With r2SCAN, we obtain for Ce on Zn's site in ZnInGaO4 (R3m) (remark: this charge state isn't settled) a r_min(Ce–O), charge state q = +1 of 2.16 angstrom and a cerium displacement from the lattice site in the +1 charge state of 0.07 angstrom.